Calculations on Zn2CdTeO6 [R3] with RPA@r2SCAN yield an enthalpy of formation of -1.46 eV/atom.

With HSE06, we obtain for TiCsO6I [P312, No. 149] ((0001) plane strained biaxially by -2%) a calculated electronic band gap of 3.92 eV.

Calculations on MgSiPBi [I212121, No. 24] with LDA+SOC (remark: doubtful: it includes the strain energy of another functional's geometry) yield an enthalpy of formation of -0.05 eV/atom.

Calculations on GaLa3O [Pm-3m, No. 221] with PBEsol yield an enthalpy of formation of -1.44 eV/atom.

Calculations on AuLaMgGe2 [I-4m2, No. 119] with PET-MAD-S 1.6 (machine-learned potential) yield an atomic volume of 21.2 Å^3/atom.

With r2SCAN, we obtain for Al2InBN4 [P-42m, No. 111] (under an applied pressure of 5 GPa) a volumetric change of -2.189 %.

Calculations on Au2Ca2SeTeF2 [P4mm, No. 99] with HISS yield an electron band mass of 0.28 m_e.

With r2SCAN, we obtain for Al5GaP5As [Cm, No. 8] a frequency of the lowest Γ-point optical mode (negative values denote imaginary frequencies) of 89.06 cm^-1, an average electronic part of the relative permittivity of 7.814 and a polarization-averaged long-wavelength refractive index of 2.795.

Calculations on NbTi3Sb2P2 [P3m1] with PBEsol yield a density of states within about 0.2 eV of the Fermi energy of 0.414 states/eV per atom, a GH of 79.94 GPa, an aggregate Young's modulus Y (VRH) of 199.6 GPa, an elastic modulus C11 of 208.8 GPa, an elastic modulus C12 of 82.42 GPa and an elastic modulus C13 of 101.4 GPa.

Calculations on MgTa2Zr [P4mm] with sX-LDA yield a calculated electronic band gap of 0.00 eV.

Calculations on YAgCs2Cl6 [Fm-3m, No. 225] (in the Cs2AgSbCl6 lattice) with HSE06 yield a calculated minimum direct band gap of 5.798 eV.

With r2SCAN+rVV10, we obtain for YMnPb [P63/mmc] (on the lattice of ScMnPb) a magnetic moment per atom of 1.09 Bohr magnetons per atom.

With PET-MAD-S 1.6 (machine-learned potential), we obtain for α-GaAgO2 [R-3m, No. 166] an average lattice thermal conductivity at 300 K of 22.15 W/m·K, a lattice contribution to the thermal conductivity normal to the c axis at 300 K of 19.89 W/m·K, a κL along the c axis at 300 K of 26.65 W/m·K and an orientation-averaged phonon thermal conductivity at 300 K for isotopically pure material of 22.42 W/m·K.

Calculations on YLu5O9 [P3m1, No. 156] (in the La5YO9 lattice) with DD-r2SCANH yield a calculated minimum direct band gap of 5.291 eV.

With PBEsol, we obtain for CdBeGeS2O2 [C2, No. 5] a longitudinal wave speed cL in a polycrystal of 5.096 km s⁻¹, a transverse elastic wave velocity in the polycrystal of 2.799 km s⁻¹ and an elastic-constant Debye temperature TD of 371.1 K.

With HSE06, we obtain for AlMnF5 [Immm, No. 71] ((100) plane strained biaxially by +0.8%) (remark: without LO-TO splitting) a highest optical phonon frequency at Γ of 670 cm^-1.